Simulation summary

amorphous Si28B24N54C8H10 cell representing SiBCN with 8 at.% H, reaction B-N + HBr → B-Br + H-N of one molecule with one B-N bond, for one 1.44 Å bond taken as typical, between an attacked B with 2 N and 1 C nearest neighbours and a leaving N with 2 B and 1 Si at 98° and 129° to the bond | PBE0-D3(BJ) on r2SCAN+rVV10 geometries (remark: the glass is a bond-switching model; this glass's gap and easiest reactions may be those of defects; the attacked bond doesn't fully break) | computed gap of the cell at Γ (at the transition state): 4.37 eV | computed gap of the cell at Γ (in the product): 4.23 eV
bilayer of GaSe-type In2SeTe (Se-In-In-Te from the bottom) on GaSe-type In2SeTe (Te-In-In-Se from the bottom) in AbbA AbbA stacking, stacking notation starts at the bottom, capitals mark anions | r2SCAN+rVV10 (remark: not checked against measurements) | energy relative to AbbA BccB stacking: 105.02 meV per unit cell | interlayer spacing between the facing atomic planes: 3.924 Å
bare hexagonal La2O3(0001), surface O atom (bonded to 4 La; 0.8 Å below the adsorbate-free surface's top heavy atom) beside reacted XeF2 (split into Xe (on La) and 2 × F (on La)), coverage 0.83 per nm² | r2SCAN ΔSCF on r2SCAN+rVV10 geometries (remark: its lab check passed, but had no case like this; other products may be lower; a little less sure, as it converged slowly) | core-level O 1s binding energy (from the vacuum level of the adsorbate-free surface, calibrated to one measured line): 533.28 eV
reaction of [Ru(C3H2O4)(H2O)4] with H2O in water to give [Ru(C3H2O4)(OH)(H2O)4]⁻ and H⁺, ligand, in any protonation state: malonate | DLPNO-CCSD(T)/CBS//B3LYP-D4 plus ωB97M-V/SMD solvation with no outer waters and a literature proton hydration energy (remark: the same calculation in ωB97M-V/SMD missed its lab check; the method's mean absolute error on like measurements is 4.4 log units) | pKa at 25 °C: 18.8
mono-H-terminated Ge(111), one H per top-layer Ge, etch step (*Ge)SiBr3 + Br(g) → *Ge• + SiBr4(g) (Br• breaking the last Si-Ge back bond, from the Si side), 1.25 nm² supercell | HSE06-D3(BJ)//r2SCAN+rVV10 (remark: this method missed its lab check on barriers; a barrierless path may exist; its electronic state is in doubt; semilocal DFT tends to lower or remove radicals' barriers) | reverse barrier (from the adsorbed products): 0.99 eV | overall barrier (largest rise from any state to a later one, desorption included): 0.56 eV
reaction CoCp(CO)2* → CoCp(CO)* + CO* on Co/Si-terminated CoSi(100) precovered with 2.6 N(CH3)2 per nm², supercell area of 1.56 nm² | harmonic transition-state theory on r2SCAN+rVV10//rev-vdW-DF2 (remark: the same calculation in rev-vdW-DF2 missed its lab check on clean surfaces' barriers; the energy of spin polarization is rev-vdW-DF2's; an adsorbed state may be short-lived; no saddle, as the path falls straight to the products; the slab's lower magnetic state isn't used; may be too fast, as any rise to the separated fragments isn't counted) | log10 of the forward rate constant in s⁻¹ (200 °C): 9.8 | log10 of the forward rate constant in s⁻¹ (300 °C): 10.5 | log10 of the forward rate constant in s⁻¹ (400 °C): 10.9
ferroelectric Pca21-phase Hf0.75Zr0.25O2 with uncompensated V_O (6.25% of O sites), unstressed, one Hf24Zr8O60 SQS, uniform polarization inversion, SA-type oxygen displacement across the cation planes, Pbcm structure on the path | r2SCAN+rVV10 | volume per cation site (at the transition state): 31.91 Å³ | computed band gap (at the transition state): 1.51 eV
Mo3Si (Pm-3n, No. 223), Cr3Si prototype, fully relaxed shear in the (001)[010] slip system | r²SCAN (remark: not checked against measurements; in r2SCAN an instability sets in before the peak) | engineering shear strain at the peak stress: 35 %